DFT results

Task: estimate the HSE result for the N self-interstitial in c-boron nitride (charge 0, spin 1/2, about D2 symmetry, nucleus: N with 1 N at 1.27 Å and 2 B at 1.44 Å, part of the defect and with the most spin, mean of 2 alike).
Answer: isotropic ¹⁴N hyperfine coupling a 12.2 MHz, axial ¹⁴N hyperfine coupling b (A∥ = a + 2b) 23.5 MHz, quadrupole coupling eQVzz/h of ¹⁴N -4.24 MHz, field-gradient asymmetry η 0.52, net spin on the atom (in its Voronoi cell) 0.372 electrons and net s spin on the atom (in its PAW sphere) 0.009 electrons

Q: What does r2SCAN on HSE06 geometries give for a Ti interstitial defect in GaN (gallium nitride) (charge +2, spin 1, about C3v symmetry, nucleus: N with 4 Ga at 1.91 to 1.95 Å, 4.14 Å from the atom with the most spin, mean of 3 alike) (remark: in a test radical the isotropic part was over 25% off the all-electron value)?
A: The isotropic ¹⁴N hyperfine coupling a is 1.82 MHz and the axial ¹⁴N hyperfine coupling b (A∥ = a + 2b) is 0.14 MHz.

Q: What does PBEsol on HSE06 geometries give for C on the Si site in beta-silicon nitride in #176 (charge -3, spin 1/2, about C1 symmetry, nucleus: N with 3 Si at 1.66 to 1.89 Å, 2.51 Å from the atom with the most spin) (remark: this charge is never the stable one)?
A: The isotropic ¹⁴N hyperfine coupling a is 8.06 MHz, the axial ¹⁴N hyperfine coupling b (A∥ = a + 2b) is 2.18 MHz, the quadrupole coupling eQVzz/h of ¹⁴N is -1.74 MHz and the net spin on the atom (in its Voronoi cell) is 0.041 electrons.

Q: What does PBEsol on HSE06 geometries give for Fe on Si's site in Si2N2O in Cmc21 (charge +1, spin 3/2, about C1 symmetry, nucleus: N with 2 Si at 1.75 to 1.76 Å and 1 Fe at 1.79 Å, 1.79 Å from the atom with the most spin) (remark: the ground state is unsure)?
A: The isotropic ¹⁴N hyperfine coupling a is 6.61 MHz, the axial ¹⁴N hyperfine coupling b (A∥ = a + 2b) is -1.87 MHz, the quadrupole coupling eQVzz/h of ¹⁴N is 1.16 MHz and the net spin on the atom (in its Voronoi cell) is 0.226 electrons.

Task: estimate the DD-PBE0 on HSE06 geometries result for As on the N site in AlN (aluminum nitride) (charge +1, spin 1/2, about C3v symmetry, nucleus: N with 4 Al at 1.88 to 1.91 Å, 3.19 Å from the atom with the most spin, mean of 3 alike).
Answer: isotropic ¹⁴N hyperfine coupling a 4.90 MHz, axial ¹⁴N hyperfine coupling b (A∥ = a + 2b) 2.30 MHz, quadrupole coupling eQVzz/h of ¹⁴N 0.28 MHz and net spin on the atom (in its Voronoi cell) 0.043 electrons

Task: estimate the r2SCAN on HSE06 geometries result for N on O's site next to a vacancy of O in alpha-Al2O3 in R-3c (charge 0, spin 1/2, about C1 symmetry, nucleus: N with 4 Al at 1.83 to 1.88 Å, part of the defect, 4.12 Å from the atom with the most spin) (remark: in a test radical the isotropic part was over 25% off the all-electron value).
Answer: isotropic ¹⁴N hyperfine coupling a 14.4 MHz and axial ¹⁴N hyperfine coupling b (A∥ = a + 2b) 3.59 MHz